{"formula": "Ta₂Se", "sg": "P4/nmm, no. 129", "xc": "LDA", "density of states within about 0.4 eV of the Fermi level [states/eV per atom]": 0.561}
{"formula": "orthorhombic AgF₂", "xc": "PBE+D3(BJ)", "energy of formation [eV/atom]": -1.08, "measured": "formation enthalpy -365 kJ/mol (α)"}
{"formula": "Ga₂AlInAsPSb₂", "sg": "Cm, no. 8", "xc": "GGA-PBEsol", "energy of formation [eV/atom]": -0.19}
{"formula": "NbTa₃Al₄O₁₆", "sg": "Immm, no. 71", "xc": "mBJ", "computed band gap [eV]": 2.85}